Simulation summary

When SrMgO4 (space group C2, No. 5) (+1.5% biaxial strain in the (100) plane) is calculated with RS-DDH, the calculated electronic band gap is 6.02 eV.